Simulation summary

Compound	Space group	Case	expt.	Functional	Result
tetragonal GeBi2Te4	No. 119	-	GeBi2Te4 (R-3m): band gap = 0.23 eV	SCAN	computed energy band gap 0.00 eV
monoclinic PbGe2SiS5	No. 8	-	-	PBE0@PBE	computed direct gap E_g,dir 2.430 eV
trigonal TaNbMo2C2	No. 156	P3m1 chemical order, 20% hetero-pairs	-	AM05	D(E) averaged from about 0.4 eV below to about 0.4 eV above E_F 0.400 states/eV per atom
SnSSe	Cc	+1.6% uniaxial strain along [010]	-	DFT (r2SCAN)	E_strained − E_unstrained 0.145 meV atom⁻¹; uniaxial stress (tension positive) 0.134 GPa